Task: estimate the transition-state theory on rev-vdW-DF2//r2SCAN+rVV10 (no better than guessing on published processes) result for the initial uptake of HfCl4 with no inhibitor on Si(100)-(2×1), with one NH2 and one H on each dimer, and every NH2 on the same side of the row versus amorphous SiO2 with 4.1 OH per nm² (precursor at 10 Pa) (remark: this method missed its lab check on sticking probabilities; first steps on ideal surfaces, not a film's selectivity; one patch of a glass that a learned potential made; the slab has a lower form; this approach missed its lab check on selectivity; uptake on nitrided Si is rough).
Answer: log₁₀ uptake-rate ratio, nitrided Si to SiO2, at 250 °C -1.8 and log₁₀ uptake-rate ratio, nitrided Si to SiO2, at 350 °C -1.4